{"compound": "CrPd4", "space_group": "I4/m", "method": "HISS", "remark": "not the ground state", "calculated band gap Eg [eV]": 0.00}
{"compound": "trigonal Ce2N2Se", "space_group": "P-3m1", "system": "(10-11) slab, 12.1 Å thick", "method": "DFT (PBEsol)", "ionisation energy [eV]": 2.75}
{"compound": "tetragonal Ni7Ge2Si", "space_group": "I4/mmm", "system": "(100) slab, 5.4 Å thick", "method": "HISS", "DOS near EF (about ±0.2 eV) [states/eV per atom]": 0.233}
{"compound": "hexagonal Ga2PdPtZr2", "space_group": "P-6m2", "method": "DFT (LDA)", "calculated band gap Eg [eV]": 0.00}